Calculated properties

## amorphous Ga-Zn oxide (Ga:Zn = 1:5), O atom (bonded to 1 Ga and 3 Zn; 2.81 Å from the defect) at an O vacancy holding one H (charge +1; as H on metal; the missing O was bonded to 1 Ga and 2 Zn; nearest metals Ga at 1.8 Å, Zn at 1.9 Å, Zn at 2.4 Å, Zn at 3.3 Å and Zn at 3.6 Å)
r²SCAN results
remark: not checked against measurements; a learned potential made the glass; without the cell's charged background, about 0.2 eV higher per unit of positive charge; with the core hole its sign may differ
initial-state oxygen 1s core-electron binding energy minus its mean value in the film without defects: 0.48 eV
initial-state O 1s core-level shift (CLS) from the same atom's binding energy in the pristine structure: 0.25 eV

## ZrB2 (space group P6/mmm), interstitial Cl, under 1 bar each of HCl and H2, if no compound forms
r²SCAN results
remark: not checked against measurements
log10 of the equilibrium concentration of dissolved Cl in atoms per host atom at 100 °C: -167.9
log10 of the equilibrium concentration of dissolved Cl in atoms per host atom at 400 °C: -95.5
log10 of the equilibrium concentration of dissolved Cl in atoms per host atom at 800 °C: -61.9

## H-covered Ge(111) with one adatom bound to each topmost Ge, etch step (*Ge)Si(OH)3 + H2O(g) → *GeH + Si(OH)4(g) (H2O breaking the last Si-Ge back bond), in-plane cell area of 1.25 nm²
transition-state theory on RPBE//r2SCAN+rVV10 results
remark: r2SCAN+rVV10 missed its lab check on barriers
log10 of the elementary-step rate per free surface site in s⁻¹ from the gas at p = 1 Torr and T = 25 °C: -16.0
log10 of the elementary-step rate per free surface site in s⁻¹ from the gas at p = 1 Torr and T = 250 °C: -8.3
log10 of the elementary-step rate per free surface site in s⁻¹ from the gas at p = 1 Torr and T = 600 °C: -4.1
log10 of the rate constant in s⁻¹ for passage from the adsorbed state through the TS at 25 °C: -7.6

## amorphous phase of In-Ga-Zn-O with 3:1:2 cation stoichiometry, Zn atom (bonded to 5 O; to 4 O without the defect; 2.51 Å from the defect) at interstitial H (charge -1; as a hydroxyl; nearest metals Zn at 2.4 Å, Zn at 2.5 Å, Ga at 2.9 Å, Ga at 3.2 Å and In at 3.3 Å)
r²SCAN results
remark: such values missed their lab check; a learned potential made the glass; it may ionize in a larger cell; metals trap two of the electrons, and in HSE06 such forms are almost never as stable as charge +1; includes a lasting rearrangement of the glass
⁶⁷Zn quadrupole coupling C_Q (eQV_zz/h): 25.2 MHz
EFG asymmetry parameter η: 0.64

## bixbyite In2O3 (space group Ia-3), Au on In's site, on the In site with 6 O neighbours at a mean 2.18 Å, net spin 0 μB at charge +2 and 1 μB at charge +1
HSE06 + one-dimensional multiphonon theory results
remark: one charge is never the lowest (negative U); the carrier changes its orbital on the way; from an extrapolated curve; other routes probably dominate; such values missed their lab check badly, and real capture can be far faster
direct MPE electron capture cross section at room temperature (initial charge +2): 7.9e-15 cm²
direct MPE electron capture cross section at 150 K (initial charge +2): 1.8e-14 cm²
direct MPE electron capture cross section at 450 K (initial charge +2): 4.7e-15 cm²
electron capture coefficient Cn at room temperature by direct multiphonon capture, initial charge state +2: 2e-07 cm³/s
Ea of the electron capture cross section around 300 K, defect initially in charge state +2: -0.03 eV

## α-cristobalite SiO2(101) with 4.9 single silanols per nm², band of the O-H stretch of hydrogen-bonded OH bonded to Si (the lower in wavenumber of 2 such; one mode per cell) at the reacting site after the step O-H* + SiMe3(OEt) → O-SiMe2(OEt)* + CH4, 1.6 nm² cell
r2SCAN+rVV10 results
remark: the product may have lower forms
mean length of the bonds involved in the stretch: 0.979 Å
k∥ (Cartesian, interatomic, along the bond): 41.0 eV/Å²
H-bond length d(H···O): 1.83 Å

## hexagonal La2O3 (space group P-3m1), nearest-neighbor O_i–Zr_La pair, charge 0, spin 1/2, about Cs symmetry, nucleus: Zr with 5 O at 2.01 to 2.13 Å, part of the defect, 3.33 Å from the atom with the most spin
r2SCAN on HSE06 geometries results
remark: this charge is never the stable one; the isotropic part is numerically unsure by about 3 MHz; the isotropic part lacks core polarization; in a test radical the isotropic part was over 25% off the all-electron value
⁹¹Zr isotropic hyperfine coupling constant: 2.50 MHz

## a-In-Zn-O (cation ratio In:Zn = 5:1), In atom (bonded to 6 O; 2.95 Å from the defect) at interstitial H (charge +1; as a hydroxyl; nearest metals In at 2.5 Å, In at 2.6 Å, In at 2.7 Å, In at 2.8 Å and Zn at 2.9 Å)
r²SCAN results
remark: not checked against measurements; a learned potential made the glass; without the cell's charged background, about 0.2 eV higher per unit of positive charge; with the core hole its sign may differ
initial-state indium 1s core-electron binding energy minus its mean value in the film without defects: -0.10 eV
initial-state In 1s core-level shift (CLS) from the same atom's binding energy in the pristine structure: 0.23 eV